{"compound": "hexagonal ScTe (scandium monotelluride)", "space_group": "No. 194", "method": "DFT (r2SCAN)", "density of electronic states g(E) within roughly 0.4 eV on either side of the Fermi level [states/eV per atom]": 0.657}
{"compound": "cubic CsNaLaRuO₆", "space_group": "No. 216", "method": "DFT (r2SCAN)", "volume [Å^3/atom]": 15.6}
{"compound": "rhombohedral Nb₃MoS₇Se", "space_group": "No. 160", "method": "rVV10", "density of electronic states g(E) within roughly 0.4 eV on either side of the Fermi level [states/eV per atom]": 0.580}
{"compound": "tetragonal TiAu₂", "space_group": "No. 139", "method": "DFT (r2SCAN)", "magnetic moment [μ_B/atom]": 0.18}
{"compound": "Ag3Cu2Al3", "space_group": "P3m1", "system": "(11-20) surface, 5.7 Å film", "method": "DFT (r2SCAN)", "surface energy per unit area [J/m^2]": 1.00}
{"compound": "trigonal YScCu₂O₄", "space_group": "No. 164", "method": "optPBE-vdW", "CBM effective mass [m₀]": 1.01}
{"compound": "orthorhombic Sc₅As₃Se₃", "space_group": "No. 25", "method": "DFT-PBEsol", "incompressibility [GPa]": 27}
{"compound": "cubic Fr₂NaTlCl₆", "space_group": "No. 225", "system": "neutral Na antisite on the Tl site (Na_Tl), simulation box of 40 atoms", "method": "r²SCAN-L", "remark": "doubtful: the cell's symmetry or starting geometry may have kept it from a lower structure", "net μ_spin per cell [μ_B]": 2, "largest atomic spin magnetic moment [μ_B]": 0.207}
{"compound": "hexagonal Ru₃Rh", "space_group": "No. 187", "system": "Co dopant on a Rh site (Co_Rh) (site 2 of 2), Co doping level: 11.1%", "method": "hybrid DFT (HSE06)", "density of electronic states g(E) within roughly 0.4 eV on either side of the Fermi level [states/eV per atom]": 0.683, "spin polarisation of the electronic states near the Fermi level [%]": -0.86, "largest atomic spin magnetic moment [μ_B]": 2.314}
{"compound": "orthorhombic LiAgCuTaTe₄", "space_group": "No. 16", "method": "DFT (r2SCAN)", "incompressibility [GPa]": 17}
{"compound": "Ti3Ag2", "space_group": "I4/mmm", "method": "DFT-PBEsol", "density of electronic states g(E) within roughly 0.4 eV on either side of the Fermi level [states/eV per atom]": 1.120}
{"compound": "CsTlIn2I4", "space_group": "P2/m", "system": "Ba substituting for Cs, 1 in 4", "method": "DFT-PBEsol", "substitution energy [eV]": -0.16}
{"compound": "tetragonal Sc₂NiAg", "space_group": "No. 123", "method": "PBEsol+DMFT", "maximum long-time d-shell magnetic moment in the paramagnetic phase [μ_B]": 0.064, "largest instantaneous d-electron local moment [μ_B]": 1.031, "mass enhancement m*/m": 1.088}
{"compound": "cubic Ti₆PtAu", "space_group": "No. 200", "system": "Pd dopant on an Au site (Pd_Au), 1 of 4 replaced", "method": "DFT (r2SCAN)", "substitution energy [eV]": 0.17}
{"compound": "trigonal Cr₂Ti₃NbN₆", "space_group": "No. 156", "system": "neutral interstitial O atom (Oᵢ), 48 atoms per supercell, pure elements as reference", "method": "OFR2", "remark": "doubtful: it includes the strain energy of another functional's geometry", "E_form [eV]": 1.93}
{"compound": "cubic Zr₆AgZn", "space_group": "No. 200", "method": "DFT-PBEsol", "density of electronic states g(E) within roughly 0.4 eV on either side of the Fermi level [states/eV per atom]": 1.036}
{"compound": "VW2Si6", "space_group": "C222", "system": "neutral V vacancy, 36-atom cell, from the pure elements", "method": "PET-OMat-S (machine-learned potential)", "E_form [eV]": 2.98}
{"compound": "trigonal RuRhCoAl (112̄0)", "space_group": "No. 156", "system": "6.8 Å thick layer", "method": "DFT (r2SCAN)", "surface energy per unit area [J/m^2]": 2.29}
{"compound": "YInSn", "space_group": "P3m1", "system": "(11-20) surface, 11.4 Å film", "method": "MACE-MPA-0 (machine-learned potential)", "surface energy per unit area [J/m^2]": 0.42}
{"compound": "monoclinic Mo₅Ag (1 1 0)", "space_group": "No. 12", "system": "7.7 Å thick layer", "method": "DFT (LDA)", "work function Φ [eV]": 4.27}
{"compound": "NaRhS2", "space_group": "P-3m1", "system": "(11-20) surface, 9.0 Å film", "method": "hybrid DFT (HSE06)", "electron affinity χ [eV]": 4.10}
{"compound": "Co2CuAl3", "space_group": "P4/mmm", "method": "HSE12s", "remark": "doubtful: the cells may be in different spin or electronic states, so their differences needn't come from the stated change", "density of electronic states g(E) within roughly 0.2 eV on either side of the Fermi level [states/eV per atom]": 0.221}
{"compound": "Ti3InN", "space_group": "Cmmm", "system": "S substituting for N, 1 in 6", "method": "r²SCAN+SOC", "density of electronic states g(E) within roughly 0.4 eV on either side of the Fermi level [states/eV per atom]": 0.661}
{"compound": "cubic Ta₃Pt", "space_group": "No. 223", "system": "Pd dopant on a Pt site (Pd_Pt), 1 of 8 replaced", "method": "DFT (r2SCAN)", "substitution energy [eV]": 1.16}
{"compound": "monoclinic B₅N₃As₂", "space_group": "No. 8", "system": "Si dopant on an As site (Si_As) (site 1 of 2), 1 of 6 replaced", "method": "OFR2", "remark": "doubtful: it includes the strain energy of another functional's geometry", "substitution energy [eV]": -0.62}
{"compound": "monoclinic Ga₄P₂AsSb", "space_group": "No. 6", "system": "Sn dopant on an As site (Sn_As), 1 of 4 replaced", "method": "DFT (r2SCAN)", "remark": "doubtful", "substitution energy [eV]": 1.55}
{"compound": "RbSO2H", "space_group": "C2/m", "system": "N substituting for O (site 2 of 3), 1 in 16", "method": "mBEEF", "remark": "doubtful: it includes the strain energy of another functional's geometry", "substitution energy [eV]": 4.89}
{"compound": "cubic Fr₄ClBr₃", "space_group": "No. 221", "system": "S dopant on a Br site (S_Br), 1 of 12 replaced", "method": "DFT-PBEsol", "computed maximum gap around the Fermi energy [eV]": 2.974, "computed ε(lowest unoccupied) − ε(highest occupied) [eV]": 0.000}
{"compound": "cubic MgAu₂Sn", "space_group": "No. 225", "method": "DFT (r2SCAN)", "enthalpy of formation [eV/atom]": -0.27}
{"compound": "rhombohedral BaSrF₂ (112̄0)", "space_group": "No. 166", "system": "8.8 Å thick layer", "method": "r²SCAN-L", "work function Φ [eV]": 2.23}
{"compound": "orthorhombic Ga₂AlN₂P", "space_group": "No. 44", "system": "neutral Al antisite on the P site (Al_P), simulation box of 30 atoms", "method": "hybrid DFT (HSE06)", "mean outward relaxation of the nearest neighbours around the defect [Å]": 0.055, "maximum host-atom displacement Δr_max [Å]": 0.438}
{"compound": "triclinic Cs₂Hg₃Ge₂S₈", "space_group": "No. 2", "system": "neutral interstitial H atom (Hᵢ), simulation box of 30 atoms", "method": "DFT-PBEsol", "maximum host-atom displacement Δr_max [Å]": 0.772}